Simulation summary

SrRuF6 (space group P-1, triclinic), (10-1) face, F-terminated, with F and F beneath, from the bulk band edges by r2SCAN meta-GGA → electron affinity 6.21 eV
sillenite-type Bi12VO20, neutral Vac(O), Wyckoff position 24f (0.01, 0.37, 0.25), in the O-rich limit by r²SCAN+U → formation energy 2.72 eV
InVO4-V, (010) face, terminated by 2 O, with In beneath, from the bulk band edges by r2SCAN meta-GGA → electron affinity 5.06 eV
YAlGeO5 (space group Pbam, orthorhombic), (201) face, O-terminated, with O beneath, from the bulk band edges by HSE06 hybrid DFT → electron affinity 1.85 eV
ordered Cd0.25Zn0.75S (space group P-43m, cubic), (100) face, terminated by a half-occupied layer of Zn, with 2 S beneath, from the bulk band edges by r2SCAN meta-GGA → electron affinity 3.62 eV
quartz (SiO2) (space group P3_221, trigonal), V(O)–Al(Si) by HSE06 hybrid DFT → net spin moment (charge +1) 0 μB, net spin moment (charge -1) 0 μB
Bi2FeO6 (space group P42/mnm), (103) surface, ending in O over 2 O, Bi2Fe, 2 O, O and O by r2SCAN meta-GGA → moment within spheres of topmost atoms (Fe) 2.77 μB
wurtzite AlN (space group P6_3mc, hexagonal), Zn(Al) by HSE06 hybrid DFT (remark: further charges may be stable) → emission width at 300 K (electron capture at charge 0) 0.54 eV